a-InGaO (In:Ga = 1:1), Ga atom (bonded to 4 O; to 5 O without the defect; 3.29 Å from the defect) at an O vacancy holding one H (charge -1; as H on metal; the missing O was bonded to 2 In and 1 Ga; nearest metals Ga at 1.5 Å, In at 1.8 Å, In at 2.3 Å, Ga at 3.0 Å and Ga at 3.3 Å) by LAK on r²SCAN geometries (remark: such values missed their lab check; a learned potential made the glass; it may ionize in a larger cell; metals trap two of the electrons, and in HSE06 such forms are almost never as stable as charge +1; the sign means little, as η is near 1) → quadrupole coupling C_Q of ⁷¹Ga -18.0 MHz
amorphous Ga-Zn oxide (Ga:Zn = 5:1), Ga atom (with a share of the trapped electrons; neighbours O at 1.88, 1.95, 2.03 and 2.09 Å; nearest metal Ga at 2.41 Å; 2.56 Å from the defect) at interstitial H (charge -1; as a hydroxyl; nearest metals Ga at 2.4 Å, Ga at 2.6 Å, Ga at 2.7 Å, Zn at 3.0 Å and Ga at 3.2 Å) by HSE06 on r²SCAN geometries (remark: such values missed their lab check; a learned potential made the glass; metals trap two of the electrons) → quadrupole coupling C_Q of ⁷¹Ga -33.6 MHz, field-gradient asymmetry η 0.18
a-InGaO (In:Ga = 1:5), Ga atom (bonded to 4 O; 3.87 Å from the defect) at interstitial H (charge +1; as a hydroxyl; nearest metals Ga at 2.3 Å, Ga at 2.5 Å, In at 2.5 Å, Ga at 2.6 Å and Ga at 3.0 Å) by r2SCAN meta-GGA (remark: such values missed their lab check; a learned potential made the glass) → quadrupole coupling C_Q of ⁷¹Ga 24.7 MHz, field-gradient asymmetry η 0.55
a-In–Ga–Zn–O with cation ratio In:Ga:Zn = 3:2:1, Ga atom (bonded to 5 O; 3.15 Å from the defect) at interstitial H (charge +1; as a hydroxyl; nearest metals Ga at 2.4 Å, In at 2.6 Å, Ga at 2.7 Å, Ga at 3.1 Å and Ga at 3.2 Å) by LAK on r²SCAN geometries (remark: such values missed their lab check; a learned potential made the glass; includes a lasting rearrangement of the glass; the sign means little, as η is near 1) → quadrupole coupling C_Q of ⁷¹Ga -4.7 MHz
a-In–Ga–Zn–O with cation ratio In:Ga:Zn = 1:3:2, Ga atom (bonded to 4 O at 1.83 to 1.85 Å) (the lower in coupling of 2 such), non-defective cell, melt-quench realization 8 by r²SCAN with semicore states (remark: such values missed their lab check; a learned potential made the glass) → quadrupole coupling C_Q of ⁷¹Ga 12.7 MHz
a-GaZnO (Ga:Zn = 1:1), Ga atom (bonded to 4 O; 3.48 Å from the defect) at an O vacancy holding one H (charge -1; as H on metal; the missing O was bonded to 2 Ga and 1 Zn; nearest metals Ga at 1.4 Å, Ga at 2.0 Å, Zn at 2.0 Å, Ga at 3.3 Å and Ga at 3.5 Å) by LAK on r²SCAN geometries (remark: such values missed their lab check; a learned potential made the glass; metals trap two of the electrons; includes a lasting rearrangement of the glass) → quadrupole coupling C_Q of ⁷¹Ga -14.8 MHz
a-In–Ga–Zn–O with cation ratio In:Ga:Zn = 1:4:1, Ga atom (bonded to 5 O; 3.37 Å from the defect) at an O vacancy holding one H (charge -1; as H on metal; the missing O was bonded to 1 In and 2 Ga; nearest metals In at 1.8 Å, Ga at 1.8 Å, Ga at 2.4 Å, Ga at 3.2 Å and Ga at 3.3 Å) by r2SCAN meta-GGA (remark: such values missed their lab check; a learned potential made the glass; metals trap two of the electrons, and in HSE06 such forms are almost never as stable as charge +1; the sign means little, as η is near 1) → quadrupole coupling C_Q of ⁷¹Ga 18.3 MHz, field-gradient asymmetry η 0.93
a-InGaO (In:Ga = 1:2), Ga atom (bonded to 4 O; 3.87 Å from the defect) at an O vacancy holding one H (charge +1; as H on metal; the missing O was bonded to 3 Ga; nearest metals Ga at 1.7 Å, Ga at 1.9 Å, Ga at 2.2 Å, In at 3.2 Å and Ga at 3.7 Å) by r2SCAN meta-GGA (remark: such values missed their lab check; a learned potential made the glass; includes a lasting rearrangement of the glass) → quadrupole coupling C_Q of ⁷¹Ga -17.0 MHz, field-gradient asymmetry η 0.43
a-GaZnO (Ga:Zn = 2:1), Ga atom (bonded to 4 O; 2.81 Å from the defect) at an O vacancy holding two H (charge 0; as two H on metals; the missing O was bonded to 2 Ga and 1 Zn; nearest metals Ga at 1.7 Å, Zn at 1.8 Å, Ga at 2.1 Å, Ga at 3.0 Å and Ga at 3.3 Å) by LAK on r²SCAN geometries (remark: such values missed their lab check; a learned potential made the glass; the sign means little, as η is near 1) → quadrupole coupling C_Q of ⁷¹Ga 15.2 MHz
a-InGaO (In:Ga = 2:1), Ga atom (bonded to 5 O; 2.91 Å from the defect) at an O vacancy holding one H (charge -1; as H on metal; the missing O was bonded to 2 In and 2 Ga; nearest metals In at 1.6 Å, In at 2.0 Å, Ga at 2.2 Å, Ga at 3.0 Å and Ga at 3.3 Å) by HSE06 on r²SCAN geometries (remark: such values missed their lab check; a learned potential made the glass; it may ionize in a larger cell; metals trap two of the electrons, and in HSE06 such forms are almost never as stable as charge +1; includes a lasting rearrangement of the glass) → quadrupole coupling C_Q of ⁷¹Ga -20.5 MHz
a-In–Ga–Zn–O with cation ratio In:Ga:Zn = 1:2:1, Ga atom (bonded to 4 O at 1.82 to 1.87 Å) (the lower in coupling of 2 such), non-defective cell, melt-quench realization 7 by r²SCAN with semicore states (remark: such values missed their lab check; a learned potential made the glass) → quadrupole coupling C_Q of ⁷¹Ga 11.3 MHz
amorphous Ga2O3, Ga atom (bonded to 4 O; 3.10 Å from the defect) at an O vacancy holding one H (charge +1; as H on metal; the missing O was bonded to 3 Ga; nearest metals Ga at 1.8 Å, Ga at 2.2 Å, Ga at 2.3 Å, Ga at 3.1 Å and Ga at 3.6 Å) by LAK on r²SCAN geometries (remark: such values missed their lab check; a learned potential made the glass) → quadrupole coupling C_Q of ⁷¹Ga -12.2 MHz
a-In–Ga–Zn–O with cation ratio In:Ga:Zn = 1:1:2, Ga atom (with a share of the trapped electrons; neighbours O at 1.87, 1.93 and 1.93 Å; nearest metal Zn at 2.58 Å; 1.62 Å from the defect) at an O vacancy (charge 0; the missing O was bonded to 1 Ga and 2 Zn; nearest metals Zn at 1.6 Å, Ga at 1.6 Å, Zn at 2.1 Å, Zn at 3.3 Å and Ga at 3.3 Å) by HSE06 on r²SCAN geometries (remark: such values missed their lab check; a learned potential made the glass; includes a lasting rearrangement of the glass) → quadrupole coupling C_Q of ⁷¹Ga -21.4 MHz, field-gradient asymmetry η 0.23
amorphous Ga-Zn oxide (Ga:Zn = 1:2), Ga atom (bonded to 4 O; 3.83 Å from the defect) at an O vacancy with one H 3.8 Å away (charge -1; as H on metal; the missing O was bonded to 2 Ga and 1 Zn; the metals nearest to the vacant site are Zn at 1.7 Å, Ga at 1.8 Å, Zn at 2.1 Å, Zn at 2.4 Å and Zn at 2.8 Å) by LAK on r²SCAN geometries (remark: such values missed their lab check; a learned potential made the glass; metals trap two of the electrons, and in HSE06 such forms are almost never as stable as charge +1) → quadrupole coupling C_Q of ⁷¹Ga -7.1 MHz
a-In–Ga–Zn–O with cation ratio In:Ga:Zn = 2:3:1, Ga atom (bonded to 4 O; 2.80 Å from the defect) at an O vacancy (charge 0; the missing O was bonded to 3 In and 1 Ga; nearest metals In at 1.7 Å, In at 2.3 Å, Ga at 2.5 Å, Ga at 2.8 Å and In at 2.8 Å) by HSE06 on r²SCAN geometries (remark: such values missed their lab check; a learned potential made the glass; the sign means little, as η is near 1) → quadrupole coupling C_Q of ⁷¹Ga 21.1 MHz
a-In–Ga–Zn–O with cation ratio In:Ga:Zn = 1:1:4, Ga atom (bonded to 4 O; 3.97 Å from the defect) (the higher in coupling of 2 such) at an O vacancy with one H 4.2 Å away (charge -1; as H on metal; the missing O was bonded to 4 Zn; the metals nearest to the vacant site are Zn at 1.5 Å, Zn at 1.7 Å, In at 2.1 Å, Zn at 2.7 Å and Zn at 3.3 Å) by LAK on r²SCAN geometries (remark: such values missed their lab check; a learned potential made the glass; it may ionize in a larger cell; metals trap two of the electrons, and in HSE06 such forms are almost never as stable as charge +1) → quadrupole coupling C_Q of ⁷¹Ga 15.2 MHz